Calculated properties

At the optB88-vdW//rev-vdW-DF2 level, the reaction RhCp(CO)2* → Rh(cyclo[CCHCHCHCH])(CO)2* + H* on Rh(111) precovered with 1.9 (Cp) per nm² (slab cell with a surface area of 1.57 nm²) (remark: the same calculation in rev-vdW-DF2 missed its lab check on clean surfaces' barriers) shows a forward barrier Ea,fwd, referenced to the adsorbed reactant of 0.80 eV, a transition-state energy referenced to the vapor-phase reactant of -2.43 eV and a ΔEa,app (covered − clean), with gas-phase reference states of -0.01 eV.
According to rev-vdW-DF2, the decomposition of surface-bound CH3C(CH)CH2 to surface-bound CH2C(CH)CH2 and hydrogen adatom on Ru(10-15) (remark: this method missed its lab check) has a forward barrier Ea,fwd, referenced to the adsorbed reactant of 0.07 eV.
At the optB88-vdW//rev-vdW-DF2 level, the reaction CC(O)CC(C)O* → CC(O)CCO* + C* on Mo(321) (remark: the same calculation in rev-vdW-DF2 missed its lab check) shows a forward barrier Ea,fwd, referenced to the adsorbed reactant of 1.21 eV.